{"compound": "LaLuF₆", "space_group": "#10", "system": "constrained to the YLuF₆ lattice", "method": "SevenNet-l3i5 (machine-learned potential)", "lowest optical phonon frequency at Γ (imaginary shown as negative) [1/cm]": -150.4}
{"compound": "cubic SrTiO3", "space_group": "Pm-3m", "system": "-1% biaxial strain in the (001) plane", "expt.": "unstrained SrTiO3 (Pm-3m): electronic permittivity 6.2 (from n squared), refractive index 2.49 (average index, visible); unstrained SrTiO3 (phase not stated): size of the birefringence 0.001 (single crystal, 99% 18O-substituted, ferroelectric, approximate low-temperature maximum, zero field, rotating analyzer)", "method": "PBE", "lowest optical phonon frequency at Γ (imaginary shown as negative) [1/cm]": -163.7, "average high-frequency dielectric constant": 6.325, "static refractive index n(0) averaged over directions": 2.515, "double refraction (n_e − n_o)": -0.019}
{"compound": "Rb4Br3Cl", "space_group": "Pm-3m", "method": "PET-OMAD-S (machine-learned potential)", "lowest optical phonon frequency at Γ (imaginary shown as negative) [1/cm]": 33.25}
{"compound": "InAlAsSb", "space_group": "R3m", "method": "SevenNet-l3i5 (machine-learned potential)", "lowest optical phonon frequency at Γ (imaginary shown as negative) [1/cm]": 45.22}
{"compound": "Hf₂Zr₂NbN₅", "space_group": "#160", "method": "SevenNet-0 (machine-learned potential)", "lowest optical phonon frequency at Γ (imaginary shown as negative) [1/cm]": 72.53}
{"compound": "Na₅LiS₆", "space_group": "#38", "system": "at 2 GPa", "method": "PET-OMat-S+D3(BJ) (machine-learned potential)", "lowest optical phonon frequency at Γ (imaginary shown as negative) [1/cm]": 20.22}
{"compound": "CrBr₂", "space_group": "#12", "system": "at 6 GPa", "method": "rVV10", "remark": "not the ground state", "lowest optical phonon frequency at Γ (imaginary shown as negative) [1/cm]": 89.17}
{"compound": "Al₂PAs", "space_group": "#115", "system": "strained +5.4% in shear between [100] and [001]", "method": "MS2", "lowest optical phonon frequency at Γ (imaginary shown as negative) [1/cm]": 128.4}
{"compound": "Ba2LaPO6", "space_group": "Fm-3m", "method": "SevenNet-0 (machine-learned potential)", "lowest optical phonon frequency at Γ (imaginary shown as negative) [1/cm]": 104.7}
{"compound": "CdTe", "system": "(110) in-plane biaxial strain of +1%, no out-of-plane cell relaxation", "method": "PBE", "lowest optical phonon frequency at Γ (imaginary shown as negative) [1/cm]": 130.0}
{"compound": "IrMoO₅", "space_group": "#38", "method": "MACE-MPA-0 (machine-learned potential)", "lowest optical phonon frequency at Γ (imaginary shown as negative) [1/cm]": 38.25}
{"compound": "cubic KNbO₃", "method": "PET-OMAD-S (machine-learned potential)", "lowest optical phonon frequency at Γ (imaginary shown as negative) [1/cm]": -168.7}
{"compound": "CaGaScN2", "space_group": "R3m", "method": "PET-MAD-S 1.6 (machine-learned potential)", "lowest optical phonon frequency at Γ (imaginary shown as negative) [1/cm]": 122.5}
{"compound": "ErNbO₄", "space_group": "#65", "method": "MACE-MPA-0 (machine-learned potential)", "lowest optical phonon frequency at Γ (imaginary shown as negative) [1/cm]": -202.9}
{"compound": "MnFe₃Pt₂Pd₂", "space_group": "#47", "method": "PET-OMat-S (machine-learned potential)", "lowest optical phonon frequency at Γ (imaginary shown as negative) [1/cm]": 82.00}
{"compound": "BP", "space_group": "#194", "method": "LDA", "lowest optical phonon frequency at Γ (imaginary shown as negative) [1/cm]": 42.76}
{"compound": "Mo₂Se₃S", "system": "nanosheet", "method": "PBE", "lowest optical phonon frequency at Γ (imaginary shown as negative) [1/cm]": 112.4}
{"compound": "Heusler Ni₂MnSn", "space_group": "#225", "method": "CHGNet 0.3.0 (machine-learned potential)", "lowest optical phonon frequency at Γ (imaginary shown as negative) [1/cm]": 101.6}
{"compound": "AlN", "system": "under uniaxial strain of +0.5% in the [1-100] direction", "expt.": "unstrained AlN (P63mc): electronic permittivity 4.6", "method": "PBEsol", "lowest optical phonon frequency at Γ (imaginary shown as negative) [1/cm]": 235.4, "average high-frequency dielectric constant": 4.568}
{"compound": "Y₂InN₃", "space_group": "#164", "method": "PET-OMat-S (machine-learned potential)", "lowest optical phonon frequency at Γ (imaginary shown as negative) [1/cm]": 93.78}
{"compound": "In₂As₂AlP₅", "space_group": "#160", "method": "GFN1-xTB (tight binding)", "lowest optical phonon frequency at Γ (imaginary shown as negative) [1/cm]": 36.07}
{"compound": "B₂NP", "space_group": "#160", "system": "(0001)-plane biaxial strain: -2%", "method": "PET-MAD-S 1.6 (machine-learned potential)", "lowest optical phonon frequency at Γ (imaginary shown as negative) [1/cm]": 305.7}
{"compound": "SnSi₉", "space_group": "#119", "system": "under uniaxial strain of +0.5% in the [001] direction", "method": "PET-MAD-S 1.6 (machine-learned potential)", "lowest optical phonon frequency at Γ (imaginary shown as negative) [1/cm]": 78.87}
{"compound": "ScInN₂", "space_group": "#166", "system": "(0001) in-plane biaxial strain of +3.6%, no out-of-plane cell relaxation", "method": "PET-OMat-S (machine-learned potential)", "lowest optical phonon frequency at Γ (imaginary shown as negative) [1/cm]": 107.0}